Simulation summary

We ran GGA-PBEsol on a Cd-on-In substitution in orthorhombic InGaBAs3 in Imm2 (1 in 5) and found that its calculated energy separation between the highest filled and lowest empty states is 0.000 eV.

When P substituting for Se in a sheet of Sn2Te2Se (1 in 7) is calculated with r²SCAN, the lattice constant a is 4.177 Å, the thickness d from the bottommost to the topmost atom is 6.819 Å, the mean dopant-site bond length (CN = 6) is 2.855 Å and the relative change in area per atom is -0.354 %.

When Pb substituting for In in AgCd2InS4 in I-42m (1 in 5) is calculated with HSE (remark: doubtful: it includes the strain energy of another functional's geometry), the ΔE_sub is 1.79 eV.

When monoclinic Ti8N3O in C2/m is calculated with PBEsol+DMFT, the maximum long-time d-shell magnetic moment in the paramagnetic phase is 0.128 μB and the maximum equal-time d-shell moment is 1.553 μB.

We ran SG4 on an Ir-on-Zr substitution in cubic ZrC (1 in 16) and found that its D(E) averaged from about 0.4 eV below to about 0.4 eV above E_F is 0.282 states/eV per atom.

We ran rVV10 on rhombohedral Nb2W2O11 in R-3m and found that its mean atomic volume is 15.9 Å3/atom.

We ran HSE on a neutral Zn-site vacancy (5-fold site) in tetragonal Ca2Zn3GaGe4 in P-4m2 (30-atom cell, from the pure elements) (remark: doubtful: it includes the strain energy of another functional's geometry) and found that its E_form is 0.30 eV.

We ran GGA-PBEsol on the (10-10) surface of LuPdAl in P-62m (6.2 Å film) and found that its E_surf is 1.69 J/m^2.

When a neutral In-site vacancy (site 1 of 2) in monoclinic ScIn2Al2N5 in Cm (30-atom cell, from the pure elements) is calculated with r²SCAN+rVV10, the E_form is 4.79 eV.

We ran HSE03 on tetragonal BaMgPtGe2(100) surface in I-4m2 (6.6 Å film) and found that its D(E) averaged from about 0.2 eV below to about 0.2 eV above E_F is 0.493 states/eV per atom.

When the (10-10) surface of Sc6ZnBi2 in P-62m (20.2 Å film) is calculated with BEEF-vdW, the calculated energy band gap is 0.00 eV.

We ran r²SCAN+rVV10 on Cd3HgS4 in Pm-3m and found that its mean atomic volume is 20.3 Å3/atom.

When tetragonal BaSrGe2N4 in I-4 is calculated with MACE-MPA-0 (machine-learned potential), the elastic modulus C44 is 54.68 GPa, the highest phonon frequency at q = 0 for the cell used in the calculation is 733.6 cm^-1, the Poisson's ratio (Voigt–Reuss–Hill average) is 0.323, the longitudinal sound velocity v_l (polycrystalline) is 5.403 km s⁻¹, the polycrystalline transverse sound velocity is 2.763 km s⁻¹ and the Debye temperature from elastic constants is 370.7 K.

We ran LDA on Sc5RhIn4 in P4/mmm (remark: doubtful) and found that its D(E) averaged from about 0.2 eV below to about 0.2 eV above E_F is 0.846 states/eV per atom.

We ran GGA-PBEsol on the (100) surface of CoPd2 in C2/m (19.4 Å film) and found that its magnetic moment is 0.87 μ_B/atom.

When tetragonal Ta4FeCo(100) surface in I422 (9.0 Å film) is calculated with vdW-DF2, the work function φ is 4.03 eV.